r²SCAN run on Pb3Ni4Si (No. 11) finished: E_form = 0.02 eV/atom
r²SCAN run on ZnAu5Pd2 (No. 55) finished: mass per unit volume = 16.00 g/cm3, signed distance to the hull of all other phases (positive above) = 7 meV per atom, cohesive energy = 3.55 eV/atom, electronic DOS g(EF) = 0.25 per eV per atom